DFT results

When tetragonal IrRh₃ (space group No. 139) is calculated with DFT-PBEsol, the D(E) averaged from about 0.2 eV below to about 0.2 eV above EF is 1.123 states/eV per atom and the Fermi-surface average of vF is 4.966 10⁵ m/s.